Simulation summary

PBE+D3(BJ) predicts that ordered Hf0.5Zr0.5S2 [C2/m, no. 12] ((100) plane strained biaxially by -0.5%) (remark: doubtful) has an average electron effective mass of 0.54 m_e.

r2SCAN+rVV10 predicts that SeICl [R-3, no. 148] has an average electron effective mass of 1.12 m_e.

DFT (PBEsol) gives GeSi3C4 [P3m1] (+0.75% uniaxial strain along [0001]) an average electron effective mass of 0.35 m_e.

GFN1-xTB (tight binding) predicts that α-silicon nitride [P31c, no. 159] ((11-20) plane strained biaxially by +3%) has an average electron effective mass of 0.99 m_e. In experiments on Si3N4 (amorphous), the electron mass is 0.5 m_e (film, approximate value).

AM05 predicts that RbSbF6 [R-3] (+1.2% biaxial strain in the (10-10) plane) has an average electron effective mass of 1.05 m_e.

DFT (PBEsol) gives W3MoO12 [I4mm] (+0.75% biaxial strain in the (100) plane) (remark: doubtful) an average electron effective mass of 0.23 m_e.

DFT (LDA) gives wurtzite magnesia ((11-20) plane strained biaxially by +3%) an average electron effective mass of 0.33 m_e.

PBEsol+D3(BJ) gives CdIn2Se2Te2 [C2, no. 5] an average electron effective mass of 0.08 m_e.

DFT (r2SCAN) gives Y2ScAlO6 [P4/mmm, no. 123] an average electron effective mass of 0.51 m_e.

LAK gives BaMgTe2O7 [Ama2, no. 40] (uniaxially strained by -1.5% along [100]) an average electron effective mass of 0.98 m_e.

DFT (PBEsol) predicts that LaAlInN3 [P3m1, no. 156] has an average electron effective mass of 0.46 m_e.

DFT (PBE) gives m-hafnia (+1.8% shear deformation between [100] and [010]) an average electron effective mass of 1.45 m_e.